Simulation summary

We ran a mean-field microkinetic model on r²SCAN+rVV10//rev-vdW-DF2 (worse than guessing on published processes) on Rh thermal ALD on Rh(111) (precursor: Rh(C5H4Et)(CO)2, reactant: O₃) (doses: 10 Pa for 2 s then 100 Pa for 10 s, with 5 s purges) (remark: this model missed its lab check; the model has no sink for the precursor's carbon, so any that stays limits growth; the slab's lower magnetic state isn't used; self-limited growth) and found that its net per-cycle Rh growth at 200 °C is 3.1 atoms/nm², its net per-cycle Rh growth at 300 °C is 3.1 atoms/nm² and its net per-cycle Rh growth at 400 °C is 4.5 atoms/nm².